r2SCAN gives NaCu$_{2}$SnF$_{8}$ (Cmmm, orthorhombic) an on-site magnetic moment m_Cu of 0.43 μB. r2SCAN gives Ir$_{2}$In$_{2}$B (Immm, orthorhombic) a bulk modulus B of 164 GPa. r2SCAN+U predicts that TmMoO$_{4}$ (C2/c, monoclinic) has an electron effective mass for density of states calculations of 1.3 m₀, an effective density of states for electrons at T = 300 K of 3.8e+19 per cm³, an E(next same-spin CB) − E(lowest CB) of 0.60 eV, a hole eff. mass of 7.0 m₀, a hole DOS effective mass of 10 m₀ and a VB effective density of states at 300 K of 8.2e+20 per cm³. r2SCAN shifted to the HSE06 gap predicts that Sr$_{2}$AgNpO$_{6}$ (C2/m, monoclinic) has a calculated absorption onset energy minus bandgap of 1.01 eV, a direct absorption onset at α = 10 μm⁻¹ of 2.96 eV, a direct optical absorption coefficient α at λ = 589 nm of 0.74 per μm and an ideal solar cell efficiency η (thickness L = 0.5 μm, direct absorption) of 7.6 %. r2SCAN+rVV10 shifted to the HSE06 gap gives C$_{7}$H$_{9}$AgF$_{4}$O$_{4}$S$_{2}$ (P$\bar{1}$, triclinic) a direct absorption onset at α = 1 μm⁻¹ of 4.34 eV, a calculated absorption onset energy minus bandgap of 0.06 eV, a direct absorption onset at α = 10 μm⁻¹ of 5.88 eV, a direct optical absorption coefficient α at λ = 589 nm of 0.00 per μm and an ideal solar cell efficiency η (thickness L = 0.5 μm, direct absorption) of 0.0 %. r2SCAN gives scheelite-type YVO$_{4}$ (I4$_{1}$/a, tetragonal) an average Y Bader charge of 2.32 e, an average V Bader charge of 2.31 e and an average O Bader charge of -1.16 e. r2SCAN+rVV10 predicts that Cs$_{3}$RbCu$_{2}$P$_{2}$ (Pm, monoclinic) has an electron effective mass for density of states calculations of 0.40 m₀, an effective density of states for electrons at T = 300 K of 6.3e+18 per cm³, an energy separation between the two lowest conduction bands of 0.61 eV, a hole eff. mass of 1.4 m₀, a hole DOS effective mass of 1.4 m₀ and a VB effective density of states at 300 K of 4.4e+19 per cm³. r2SCAN predicts that Bi$_{2}$PdO$_{4}$ (I4cm, tetragonal) has a PDOS(E$_{F}$) of bismuth 6s orbitals per eV per atom of Bi of 0.004, a PDOS(E$_{F}$) of bismuth 6p orbitals per eV per atom of Bi of 0.075, a PDOS(E$_{F}$) of palladium 4d orbitals per eV per atom of Pd of 0.54 and a PDOS(E$_{F}$) of oxygen 2p orbitals per eV per atom of O of 0.048.